Calculated properties

[r2SCAN molecular dynamics] Si(100)-(2×1), with one H on each dimer atom, one impact of a neutral 25 eV Xe atom, incident along the normal, on a line that passes 1.92 Å from Si 1.2 Å below the top and 0.14 Å from Si 2.5 Å below the top, slab at 0 K, depths below the host's highest atom, negative above it (remark: one trajectory, not a mean): gain in potential energy (at 1.3 fs) = -0.02 eV, gain in potential energy (at 11.6 fs) = 0.03 eV, gain in potential energy (at 22.3 fs) = 0.20 eV, gain in potential energy (at 33.1 fs) = 0.63 eV, gain in potential energy (at 44.1 fs) = 1.85 eV, gain in potential energy (at 55.1 fs) = 4.78 eV
[r2SCAN molecular dynamics] clean Ge(100)-p(2×2) buckled-dimer surface after addition of 12.5 Br atoms per nm², recoil ejection of GeBr2 from the surface, COM kick to GeBr2 along the outward normal, E_recoil = 3.29 eV, 2 Ge-Ge bonds to slab, group's Ge at depth 1.57 Å from topmost atom, A_cell = 1.28 nm², T = 0 K, one run: gain in potential energy (at 410.79 fs) = 2.37 eV, gain in potential energy (at 500.79 fs) = 2.31 eV, gain in potential energy (at 590.79 fs) = 2.13 eV, gain in potential energy (at 686.79 fs) = 2.25 eV